Calculated properties

Compound; System; Method; Remark; Bader charge of Mo (ground state) [e]; Bader charge of Mo (with the core hole, counting its charge) [e]; Range of the initial-state Mo 3d5/2 shifts over the like atoms (highest less lowest) [eV]
bare Mo(110) surface; "surface Mo atom (bonded to 10 Mo, and to Cl and Ti of the adsorbate; level with the adsorbate-free surface's top heavy atom; one of 4 alike) beside reacted TiCl4 (split into Cl2Ti (on Mo) and 2 × Cl (on Mo)), surface coverage 0.89 nm⁻²"; r2SCAN on r2SCAN+rVV10 geometries; other products may be lower; 0.00; -0.44; 0.30